Simulation summary

Calculations on Cr₄AgZnTe₈ (F4̄3m) with PBEsol+DMFT yield a largest local d moment surviving at long times in the paramagnet of 3.454 μ_B and a maximum instantaneous local moment of a d shell of 3.654 μ_B.
With PBEsol+DMFT, we obtain for SrVFeP₂ (I4̄m2) a largest local d moment surviving at long times in the paramagnet of 1.438 μ_B, a maximum instantaneous local moment of a d shell of 2.158 μ_B and an effective mass enhancement of 2.869.
With PBEsol+DMFT, we obtain for Co₅Pd (P3̄m1) a largest local d moment surviving at long times in the paramagnet of 1.021 μ_B, a maximum instantaneous local moment of a d shell of 1.696 μ_B and an effective mass enhancement of 2.409.
Calculations on SrMg2Rh4Si4 (I-42m) (at 5 GPa) with PBEsol+DMFT yield a largest local d moment surviving at long times in the paramagnet of 0.000 μ_B, a maximum instantaneous local moment of a d shell of 1.103 μ_B and an effective mass enhancement of 1.029.
With PBEsol+DMFT, we obtain for ZrCrNi₄Te₆ (Pm) (on the lattice of ZrTiNi4Te6) a largest local d moment surviving at long times in the paramagnet of 2.912 μ_B and a maximum instantaneous local moment of a d shell of 3.351 μ_B.
Calculations on NbMn8Fe3 (P3m1) (on the lattice of NbMn8Ru3) with PBEsol+DMFT yield a largest local d moment surviving at long times in the paramagnet of 1.419 μ_B, a maximum instantaneous local moment of a d shell of 2.264 μ_B and an effective mass enhancement of 2.058.
With PBEsol+DMFT, we obtain for Mn2AlB2 MAB phase (Cmmm) (-2% uniaxial strain along [001]) a largest local d moment surviving at long times in the paramagnet of 0.374 μ_B, a maximum instantaneous local moment of a d shell of 1.837 μ_B and an effective mass enhancement of 1.516.
With PBEsol+DMFT, we obtain for dicobalt boride (I4/mcm) (at 2.5 GPa) a largest local d moment surviving at long times in the paramagnet of 0.446 μ_B, a maximum instantaneous local moment of a d shell of 1.490 μ_B and an effective mass enhancement of 1.759.
Calculations on Co7Rh (I4/mmm) with PBEsol+DMFT yield a largest local d moment surviving at long times in the paramagnet of 1.296 μ_B, a maximum instantaneous local moment of a d shell of 1.776 μ_B and an effective mass enhancement of 4.114.
With PBEsol+DMFT, we obtain for RuIr₆Ni (P4/mmm) a largest local d moment surviving at long times in the paramagnet of 0.170 μ_B, a maximum instantaneous local moment of a d shell of 1.558 μ_B and an effective mass enhancement of 1.121.
Calculations on Mn2IrNi3Ga2 (P-4m2) with PBEsol+DMFT yield a largest local d moment surviving at long times in the paramagnet of 3.540 μ_B and a maximum instantaneous local moment of a d shell of 3.700 μ_B.
Calculations on CoPtNiSi₃ (Pmm2) with PBEsol+DMFT yield a largest local d moment surviving at long times in the paramagnet of 0.104 μ_B, a maximum instantaneous local moment of a d shell of 1.321 μ_B and an effective mass enhancement of 1.133.
With PBEsol+DMFT, we obtain for W₂VSe₆ (C2/m) a largest local d moment surviving at long times in the paramagnet of 0.900 μ_B, a maximum instantaneous local moment of a d shell of 1.940 μ_B and an effective mass enhancement of 1.637.
Calculations on TiMnPd₆ (P4/mmm) with PBEsol+DMFT yield a largest local d moment surviving at long times in the paramagnet of 4.089 μ_B and a maximum instantaneous local moment of a d shell of 4.170 μ_B.
Calculations on FeCoSi (Pnma) (+2.4% biaxial strain in the (010) plane) with PBEsol+DMFT yield a largest local d moment surviving at long times in the paramagnet of 0.880 μ_B, a maximum instantaneous local moment of a d shell of 1.896 μ_B and an effective mass enhancement of 1.955.
Calculations on Ti₃PbO (Pm3̄m) (on the lattice of Ti3SnO) with PBEsol+DMFT yield a largest local d moment surviving at long times in the paramagnet of 0.531 μ_B, a maximum instantaneous local moment of a d shell of 1.698 μ_B and an effective mass enhancement of 1.592.